r2SCAN meta-GGA run on InF3 (R-3c), T = 300 K finished: third-order force as a percentage of the second-order force for classical thermal displacements = 21, 4ph percentage of the scattering rate of heat-carrying modes = 16, coherences' conductivity κC as a percentage of total lattice thermal conductivity = 7
HSE06 + SOC run on Ga2Sr3P4 (Pnnm) finished: intrinsic a-axis thermopower at 600 K = -668 μV/K, intrinsic a-axis thermopower at 900 K = -343 μV/K, undoped b-axis Seebeck coefficient at 600 K = 527 μV/K, undoped b-axis Seebeck coefficient at 900 K = 320 μV/K, Sc (undoped, 600 K) = -294 μV/K, Sc (undoped, 900 K) = -262 μV/K
r2SCAN + SOC run on BaZnPF (P4/nmm), holes (remark: The undoped crystal's own electrons and holes change the coefficient by 10 μV/K or more up to 10¹⁸ per cm³ at 600 K and up to 10¹⁹ at 900 K, and the second set's often at heavier doping and lower temperature too. Those values hang on the gap, and on giving electrons and holes the same relaxation time. r2SCAN usually makes a gap too narrow. HSE06 gives these bands a gap of 1.19 eV) finished: Seebeck coefficient S at room temperature and doping concentration 1e+18 cm⁻³ = 590 μV/K, Seebeck coefficient S at room temperature and doping concentration 1e+19 cm⁻³ = 393 μV/K, Seebeck coefficient S at room temperature and doping concentration 1e+20 cm⁻³ = 206 μV/K, Seebeck coefficient S at room temperature and doping concentration 1e+21 cm⁻³ = 45 μV/K
r2SCAN meta-GGA run on Rb3TaO8 (I-42m) finished: elastic tensor component C11 = 78.1 GPa, elastic tensor component C12 = 25.5 GPa, elastic tensor component C13 = 16.0 GPa, elastic tensor component C33 = 48.7 GPa, elastic tensor component C44 = 10.9 GPa, elastic tensor component C66 = 13.3 GPa
HSE06 + SOC run on BiMg3N (Pm-3m), p-type carriers finished: maximum S²σ/τ at room temperature = 4.8 ×10¹⁰ W/(m K² s), maximum S²σ/τ at 600 K = 13 ×10¹⁰ W/(m K² s), maximum S²σ/τ at 900 K = 31 ×10¹⁰ W/(m K² s)
r2SCAN+rVV10 run on In4CdI6 (P4/mnc) finished: cV(298 K) = 0.204 J/g·K
r2SCAN meta-GGA run on AuRbH4 (C2/c) finished: maximum phonon frequency = 2154 cm⁻¹, mean vibrational frequency = 745 cm⁻¹, Debye characteristic temperature from the first moment of the phonon spectrum = 1429 K, maximum phonon gap = 903 cm⁻¹, zero-point vibrational energy = 138.6 meV per atom, cV(298 K) = 0.288 J/g·K
r2SCAN+rVV10 run on BaGaAlS4 (P4/nbm) (remark: without LO-TO splitting) finished: highest phonon wavenumber at q = 0 (without LO–TO splitting) = 480 cm⁻¹
r2SCAN meta-GGA run on Ti2Fe3As2 (R3m) finished: ωLO,max = 389 cm⁻¹
r2SCAN meta-GGA run on TlCdN3O6 (R3) (remark: without LO-TO splitting) finished: highest phonon wavenumber at q = 0 (without LO–TO splitting) = 1370 cm⁻¹
r2SCAN meta-GGA run on Bi2Zr6P (P-62m) finished: highest phonon energy ħω_max = 51 meV
r2SCAN meta-GGA run on Cr2ZnSe2S2 (F-43m), T = 600 K finished: lattice contribution to the thermal conductivity = 6.3 W/(m·K), isotopically pure κph = 6.4 W/(m·K), κL at 100 nm grain size = 3.2 W/(m·K), lattice thermal diffusivity = 3.0 mm²/s, CV per unit volume = 2.10 MJ/(m³ K), heat-capacity-weighted anharmonic linewidth (% of frequency) = 1.7
r2SCAN + SOC run on beta-PtO2 (Pnnm), holes (remark: The undoped crystal's own electrons and holes change the coefficient by 10 μV/K or more up to 10¹⁸ per cm³ at 600 K and up to 10²⁰ at 900 K, and the second set's often at heavier doping and lower temperature too. Those values, of which some even have their sign reversed, hang on the gap, and on giving electrons and holes the same relaxation time. r2SCAN usually makes a gap too narrow. HSE06 gives these bands a gap of 2.04 eV) finished: Seebeck coefficient S at T = 600 K and doping concentration 1e+18 cm⁻³ = 638 μV/K, Seebeck coefficient S at T = 600 K and doping concentration 1e+19 cm⁻³ = 613 μV/K, Seebeck coefficient S at T = 600 K and doping concentration 1e+20 cm⁻³ = 418 μV/K, Seebeck coefficient S at T = 600 K and doping concentration 1e+21 cm⁻³ = 226 μV/K
HSE06 + SOC run on AlCa2F7 (Pnma), p-type carriers (remark: The holes are so heavy that they may hop rather than move in bands, which the calculation assumes) finished: Seebeck coefficient S at T = 600 K and doping concentration 1e+18 cm⁻³ = 836 μV/K, Seebeck coefficient S at T = 600 K and doping concentration 1e+19 cm⁻³ = 638 μV/K, Seebeck coefficient S at T = 600 K and doping concentration 1e+20 cm⁻³ = 439 μV/K, Seebeck coefficient S at T = 600 K and doping concentration 1e+21 cm⁻³ = 240 μV/K
HSE06 + SOC run on CoAuS2 (P63/mmc) finished: σaa/τ at zero doping and T = 600 K = 8.7e-05 ×10¹⁸ per Ω m s, σaa/τ at zero doping and T = 900 K = 0.0075 ×10¹⁸ per Ω m s, intrinsic c-axis conductivity per unit relaxation time (σc/τ) at T = 600 K = 0.00015 ×10¹⁸ per Ω m s, intrinsic c-axis conductivity per unit relaxation time (σc/τ) at T = 900 K = 0.013 ×10¹⁸ per Ω m s
r2SCAN+rVV10 run on InLaBa3Se6 (R-3c) finished: one-dimensional rms displacement of Ba atoms at 0 K = 0.041 Å, one-dimensional rms displacement of La atoms at 0 K = 0.037 Å, one-dimensional rms displacement of In atoms at 0 K = 0.040 Å, one-dimensional rms displacement of Se atoms at 0 K = 0.045 Å